* amorphous Si3N4 with 4.3 NH2 and 4.3 NH per 100 Å² of surface, reaction Mo(CO)6 → Mo(CO)5* + CO at a full inhibitor layer of benzenethiol (bound by PhSH + NH2* → C6H5S* + NH3; 3.4 per nm²), less one molecule per cell,, cell footprint 1.16 nm²: optB88-vdW//r²SCAN+rVV10 (remark: not checked against measurements; an unconfirmed saddle; its edge-sharing tetrahedra may be unusually reactive; one patch of a glass that a learned potential made; the slab has a lower form) transition-state energy (relative to the separated reactants) 0.69 eV, activation barrier (from the adsorbed state) 1.36 eV, shift of the transition-state energy by the inhibitor (inhibited less uninhibited surface, each at its best site) 0.26 eV
* CHNH on Si-terminated NiSi2(111): rev-vdW-DF2 shortest bond from adsorbate C to surface Si 1.93 Å, shortest bond from adsorbate C to surface Ni 2.06 Å, shortest bond from adsorbate N to surface Si 1.78 Å, C-H bond length within the adsorbate 1.10 Å, C-N bond length within the adsorbate 1.42 Å, N-H bond length within the adsorbate 1.02 Å